First-principles data

| Formula | Space group | Case | Theory | Remark | Surface energy σ [J m-2] |
|---|---|---|---|---|---|
| SrCa₂O₃(10-12) surface | P-3m1 | - | DFT-r2SCAN | - | 0.7 |
| Ca₅Au₂N₄(210) surface | P4/ncc | - | DFT-r2SCAN | may be polar | 1.0 |
| Ti₂Mo₂C₃(001) surface | C2/m | - | DFT-r2SCAN | - | 2.6 |
| LuSi₂ (lutetium disilicide) | Cmcm | (021) surface plane | DFT-r2SCAN | - | 1.1 |
| Tb2Rh6Si | Fm-3m | (111) surface | DFT-r2SCAN | - | 2.0 |
| NbMn₂ Laves phase(10-10) surface | - | - | DFT-r2SCAN | - | 2.2 |
| In₃Se₄(213) surface | I-42m | - | r2SCAN+rVV10 | - | 0.3 |
| TiV₆Ge(201) surface | Pm-3 | - | DFT-r2SCAN | - | 2.6 |
| Y₂Cu₂In(211) surface | P4/mbm | - | DFT-r2SCAN | - | 1.2 |
| TiTe₄(332) surface | P4/mcc | - | r2SCAN+rVV10 | perhaps lowered by a distortion | 0.4 |
| HgGeN₂(210) surface | Pna2₁ | - | DFT-r2SCAN | - | 1.2 |
| paralaurionite (lead hydroxychloride) | - | (100) surface plane | r2SCAN+rVV10 | - | 0.3 |